Simulation summary

formula  symmetry  case  functional  remark  ¹⁷O isotropic hyperfine coupling constant [MHz]  axial component of the ¹⁷O hyperfine tensor, (A∥ − A_iso)/2 [MHz]
monoclinic hafnia  P2₁/c  Lu_{Hf}, charge +1, spin 1, about C1 symmetry, nucleus: O with 3 Hf at 2.05 to 2.15 Å, 2.66 Å from the atom with the most spin  r2SCAN on HSE06 geometries  a lower, rearranged state exists; in a test radical the isotropic part was over 25% off the all-electron value  -6.32  -5.98